Simulation summary

## GaAl4As2Sb3 (I-4m2)
DD-PBE0 results
calculated band gap: 1.34 eV

## CuSn2O3 (P4mm), +0.75% uniaxial strain along [110]
r2SCAN+D3(BJ) results
calculated band gap: 0.00 eV

## Pb3SnS4 (Cmmm)
HSE results
calculated band gap: 0.42 eV

## LiInGa4Se8 (P-42m)
TASK results
calculated band gap: 1.94 eV